First-principles data

Crystal; Case; Functional; Remark; Result
tetragonal (P42/nmc) ZrO2 with Al on 12.5% of the cation sites and compensating vacancies on 3.12% of the O sites; clamped to the polar phase's (001) plane at -2% biaxial strain, in its own lowest orientation, one quasi-random Zr28Al4O62 cell; LDA; "not checked against measurements; the tetragonal cell is distorted, and is tetragonal only on average"; calculated bandgap energy (counting any defect levels) 3.79 eV
Al0.67Sc0.33N, layered hexagonal, buckling suppressed by constraint, cation-site dopants Ca (4.17%) and Hf (4.17%); stress-free, one quasi-random Al28Sc16Hf2Ca2N48 cell; r2SCAN; the same calculation in HSE06 missed its lab check; calculated bandgap energy (counting any defect levels) 1.72 eV
AlN, layered hexagonal, buckling suppressed by constraint, cation-site dopants Ca (16.7%) and Ti (16.7%); clamped to the wurtzite phase's (0001) plane at +2% biaxial strain, one quasi-random Al32Ca8Ti8N48 cell; HSE06 on r2SCAN+rVV10 geometries; this method missed its lab check; calculated bandgap energy (counting any defect levels) 1.48 eV
calcium-doped zinc blende Zn0.67Mg0.33O, 16.7 at.% on the cation sublattice; stress-free, one quasi-random Zn24Mg16Ca8O48 cell; PBEsol; the same calculation in HSE06 missed its lab check; calculated bandgap energy (counting any defect levels) 1.76 eV
vacancy-compensated antipolar Pbca-Hf0.5Zr0.5O2 (3.12 cation% La, 3.12 cation% Gd, 1.56% of O sites vacant); stress-free, one quasi-random Hf15Zr15LaGdO63 cell; HSE06 on r2SCAN+rVV10 geometries; "not checked against measurements; 4f levels left out"; calculated bandgap energy (counting any defect levels) 5.27 eV
a bilayer of SnSSe (S-Sn-Se from the bottom) on ZrSe2 in AbC AbC stacking; sites lettered from the bottom, anions in capitals, strained to a common lattice; HSE06 on r2SCAN+rVV10 geometries; not checked against measurements; calculated bandgap energy 0.89 eV
tetragonal (P42/nmc) Hf0.25Zr0.75O2:Al with Al at a cation-site fraction of 6.25% and compensating V_O at an O-site fraction of 1.56%; stress-free, one quasi-random Zr23Hf7Al2O63 cell; HSE06 on r2SCAN+rVV10 geometries; not checked against measurements; calculated bandgap energy (counting any defect levels) 5.48 eV
GaN, layered hexagonal, buckling suppressed by constraint, cation-site dopants Be (8.33%) and Sn (8.33%); stress-free, one quasi-random Ga40Be4Sn4N48 cell; r2SCAN; the same calculation in HSE06 missed its lab check; calculated bandgap energy (counting any defect levels) 1.48 eV
bilayer of GaSe-type Ga2SSe (Se-Ga-Ga-S from the bottom) on SnS2 in AbC BaaB stacking; sites lettered from the bottom, anions in capitals, strained to a common lattice; HSE06 on r2SCAN+rVV10 geometries; not checked against measurements; calculated bandgap energy 1.40 eV
HfO2 in the orthorhombic Pbcn structure with 6.25% Ba and 6.25% W substitution on the cation sublattice; stress-free, one quasi-random Hf28Ba2W2O64 cell; LDA; not checked against measurements; calculated bandgap energy (counting any defect levels) 2.72 eV
vacancy-compensated Eu-doped ZrO2 (monoclinic, P21/c) with 6.25% Eu on cation sites and 1.56% vacancies on O sites; stress-free, one quasi-random Zr30Eu2O63 cell; HSE06; "not checked against measurements; 4f levels left out"; calculated bandgap energy (counting any defect levels) 5.30 eV
wurtzite Zn0.67Mg0.33O with Ge on 4.17% of the cation sites and compensating vacancies on 4.17% of the cation sites; stress-free, one quasi-random Zn28Mg16Ge2O48 cell, uniform polarization reversal through the layered hexagonal structure; HSE06 on r2SCAN+rVV10 geometries; -; calculated bandgap energy (at the transition state) 3.06 eV
tetragonal (P42/nmc) HfO2 with La on 3.12% of the cation sites, Y on 3.12% of the cation sites and compensating vacancies on 1.56% of the O sites; stress-free, one quasi-random Hf30LaYO63 cell; HSE06 on r2SCAN+rVV10 geometries; "not checked against measurements; the tetragonal cell is distorted, and is tetragonal only on average"; calculated bandgap energy (counting any defect levels) 5.90 eV
layered hexagonal (held flat) Al0.67Sc0.33N with Mg on 4.17% of the cation sites and Si on 4.17% of the cation sites; stress-free, one quasi-random Al28Sc16Si2Mg2N48 cell; r2SCAN+rVV10; the same calculation in HSE06 missed its lab check; calculated bandgap energy (counting any defect levels) 1.98 eV
GaN, layered hexagonal, buckling suppressed by constraint, cation-site dopants Zn (8.33%) and Ti (8.33%); clamped to the wurtzite phase's (0001) plane at -2% biaxial strain, one quasi-random Ga40Zn4Ti4N48 cell; HSE06 on r2SCAN+rVV10 geometries; this method missed its lab check; calculated bandgap energy (counting any defect levels) 2.96 eV
polar orthorhombic ZrO2 (space group 29) with cation-site Pr at 6.25% and compensating O vacancies on 1.56% of the O sublattice; stress-free, one quasi-random Zr30Pr2O63 cell, uniform polarization reversal with the polar and spacer layers swapping roles; HSE06 on r2SCAN+rVV10 geometries; 4f levels left out; calculated bandgap energy (at the transition state) 5.03 eV
monolayer ZrSSe on monolayer ZrS2, Se-Zr-S from the bottom, in AbC AbC stacking; sites lettered from the bottom, anions in capitals, strained to a common lattice; r2SCAN+rVV10; not checked against measurements; calculated bandgap energy 0.93 eV
AlN, layered hexagonal, buckling suppressed by constraint, cation-site dopants Li (16.7%) and Ta (16.7%); stress-free, one quasi-random Al32Li8Ta8N48 cell; LDA; the same calculation in HSE06 missed its lab check; calculated bandgap energy (counting any defect levels) 0.90 eV
rock salt AlN with P on 8.33% of the anion sites; stress-free, Al48P4N44 cell; HSE06 on r2SCAN+rVV10 geometries; this method missed its lab check; calculated bandgap energy (counting any defect levels) 2.77 eV
polar orthorhombic (Pca21) ZrO2 with Gd on 12.5% of the cation sites and compensating vacancies on 3.12% of the O sites; clamped to the polar phase's (111) plane at +2% biaxial strain, in its own lowest orientation, one quasi-random Zr28Gd4O62 cell; PBEsol; "not checked against measurements; the best-oriented polar phase is strongly distorted; 4f levels left out"; calculated bandgap energy (counting any defect levels) 3.54 eV
ZnO, layered hexagonal, buckling suppressed by constraint, cation-site dopants Li (4.17%) and Al (4.17%); stress-free, one quasi-random Zn44Li2Al2O48 cell; HSE06 on r2SCAN+rVV10 geometries; this method missed its lab check; calculated bandgap energy (counting any defect levels) 2.69 eV
monoclinic P21/c HfO2 co-doped with Mg (6.25%) and Nb (12.5%) on the cation sublattice; stress-free, one quasi-random Hf26Nb4Mg2O64 cell; r2SCAN+rVV10; not checked against measurements; calculated bandgap energy (counting any defect levels) 3.46 eV
perovskite SrTiO3 with 1 Nd for Sr and 1 Al for Ti in 8 formula units; one quasi-random cell, stress-free, space group P1; HSE06 on r2SCAN+rVV10 geometries; "not checked against measurements; 4f levels left out"; calculated bandgap energy 3.51 eV
NaCl-type CaO with 1 Ba substituted for Ca per 16 formula units; stress-free, space group Im-3m; HSE06 on r2SCAN+rVV10 geometries; not checked against measurements; calculated bandgap energy 4.97 eV
perovskite CaTiO3 with 1 Zn for Ca in 8 formula units; stress-free, space group Pm; DD-PBE0 on r2SCAN+rVV10 geometries; not checked against measurements; calculated bandgap energy 4.00 eV
tetragonal (P42/nmc) HfO2 with Si on 6.25% of the cation sites and Sn on 6.25% of the cation sites; stress-free, one quasi-random Hf28Si2Sn2O64 cell; LDA; "not checked against measurements; the tetragonal cell is distorted, and is tetragonal only on average"; calculated bandgap energy (counting any defect levels) 3.58 eV
Pb/F co-substituted anatase TiO2 with 1 Pb on the Ti sublattice and 2 F on the O sublattice per 16 f.u.; lowest arrangement found, stress-free, space group P-4m2; HSE06 on r2SCAN+rVV10 geometries; not checked against measurements; calculated bandgap energy 2.94 eV
tetragonal (P42/nmc) Hf0.5Zr0.5O2 with Zn on 3.12% of the cation sites and compensating vacancies on 1.56% of the O sites; clamped to the polar phase's (111) plane at +2% biaxial strain, in its own lowest orientation, one quasi-random Zr16Hf15ZnO63 cell; HSE06 on r2SCAN+rVV10 geometries; "not checked against measurements; the tetragonal cell is distorted, and is tetragonal only on average"; calculated bandgap energy (counting any defect levels) 5.70 eV
perovskite SrZrO3 with 1 Mg for Zr and 1 O vacancy in 8 formula units; lowest arrangement found, stress-free, space group P1; DD-PBE0 on r2SCAN+rVV10 geometries; not checked against measurements; calculated bandgap energy 5.02 eV
perovskite-type CaTiO3 in which lead replaces 6 of the calcium atoms in 8 formula units; one quasi-random cell, stress-free, space group Pmm2; HSE06 on r2SCAN+rVV10 geometries; "not checked against measurements; functionals give different forms of the perovskite cell"; calculated bandgap energy 3.25 eV
antipolar orthorhombic (Pbca) HfO2 with S on 6.25% of the anion sites; stress-free, Hf32O60S4 cell; HSE06 on r2SCAN+rVV10 geometries; not checked against measurements; calculated bandgap energy (counting any defect levels) 4.01 eV
wurtzite GaN with Be on 12.5% of the cation sites and Hf on 12.5% of the cation sites; stress-free, one quasi-random Ga36Be6Hf6N48 cell, lowest unconstrained path found for polarization reversal in 48 formula units; HSE06 on r2SCAN+rVV10 geometries; -; calculated bandgap energy (at the transition state) 3.06 eV